DFT results

At the r2SCAN+rVV10 level, a film of ZnTe(100) on cubic CdSe(100), lattice match 3 shows an Ev(film) - Ev(substrate) of 0.85 eV. Experimentally, the interface of ZnTe with CdSe has a valence band offset of 0.7 eV (ZnTe's edge is the higher, derived from conduction offset and gaps).
According to r2SCAN+rVV10 with HSE06 band edges, a film of CuAlTe2(001) on AlInAs2(001) [zincblende (100)], lattice match 4 (remark: not checked against measurements) has an Ev(film) - Ev(substrate) of 0.46 eV and an Ec(film) - Ec(substrate) of 1.17 eV.
At the r2SCAN+rVV10 with HSE06 band edges level, a film of Cu2HgSiTe4(001) on Cu3TaTe4(100) shows an Ev(film) - Ev(substrate) of 0.49 eV and an Ec(film) - Ec(substrate) of -0.45 eV.
According to r2SCAN+rVV10 with HSE06 band edges, a film of hexagonal CdSe(10-10) on BaHCl(001) has an Ev(film) - Ev(substrate) of 0.29 eV and an Ec(film) - Ec(substrate) of -2.69 eV.
At the r2SCAN+rVV10 with HSE06 band edges level, a film of ZnGeAs2(110) on GaAs(110) (remark: not checked against measurements) shows an Ev(film) - Ev(substrate) of 0.09 eV and an Ec(film) - Ec(substrate) of -0.20 eV.
At the r2SCAN+rVV10 level, a film of MgGeP2(110) on MgSiAs2(110) (remark: not checked against measurements) shows an Ev(film) - Ev(substrate) of -0.31 eV and an Ec(film) - Ec(substrate) of -0.07 eV.
According to r2SCAN+rVV10 with HSE06 band edges, a film of SiC(110) [F-43m] on ZnSnF6(01-12) has an Ev(film) - Ev(substrate) of 5.01 eV and an Ec(film) - Ec(substrate) of 0.91 eV.
At the r2SCAN+rVV10 with HSE06 band edges level, a film of Mg2Ge(111) on Th3N4(0001) shows an Ev(film) - Ev(substrate) of 1.60 eV and an Ec(film) - Ec(substrate) of -0.22 eV.